AgIn5 in I4/mcm, Cd incorporated on the In sublattice (Cd_In) (9-fold site), substituted fraction x = 1/20 by DFT-r2SCAN -> substitution energy -0.1 eV
CuPtZr4 in I422 by DFT-PBEsol -> elastic constant C33 191.8 GPa, elastic constant C44 35.08 GPa, Poisson's ratio (Hill average) 0.394, longitudinal speed of sound in a polycrystal 4.423 km/s, transverse speed of sound in a polycrystal 1.849 km/s, elastic Debye temperature 233.2 K
MnCu4S5 in I-4, (100) surface, 4.0 Å film by PBEsol+DMFT -> largest lasting moment of a d shell in the paramagnet 2.038 μB, largest instantaneous moment of a d shell 2.614 μB
Co5Fe4Ni7 in P2/m, neutral vacancy on the Fe sublattice (V_Fe) (site 4 of 4), 32-site supercell by DFT-r2SCAN -> mean outward shift of the defect site's first shell of neighbours -0.044 Å, largest shift of a host atom 0.077 Å
Ca3PdZn8 in C2/m by DFT-HSE06 -> density of states within about 0.4 eV of the Fermi level 0.350 states/eV per atom
β-indium monoselenide in P63/mmc, Zr incorporated on the In sublattice (Zr_In), substituted fraction x = 1/16 by r²SCAN+D3(BJ) -> lattice constant a 4.050 Å, lattice constant c 16.68 Å, mean distance from the doped site to its 4 nearest neighbours 2.679 Å, change in volume per atom -0.645 %
Sn6Ge5Si in P3m1 by LAK -> density of states within about 0.4 eV of the Fermi level 0.129 states/eV per atom
CoRhSnTi(110) surface in F-43m, 8.7 Å slab by PBEsol+DMFT (remark: not the ground state) -> largest lasting moment of a d shell in the paramagnet 0.550 μB, largest instantaneous moment of a d shell 1.588 μB, mass enhancement of the quasiparticles 1.496
Sb2TaZr5 in C2/c, Pb incorporated on the Sb sublattice (Pb_Sb), substituted fraction x = 1/8 by DFT-HSE06 -> density of states within about 0.4 eV of the Fermi level 0.637 states/eV per atom
MoTa7(11-20) surface in R-3m, 9.2 Å slab by DFT-PBEsol -> calculated band gap 0.0 eV
ordered Cd0.2Zn0.8S(100) surface in Imm2, 5.8 Å slab by HSEsol -> electron affinity 3.4 eV
ordered In0.5Al0.5As in Amm2, Si incorporated on the As sublattice (Si_As) (next to 1 As), substituted fraction x = 1/18 by N12 -> density of states within about 0.4 eV of the Fermi level 0.309 states/eV per atom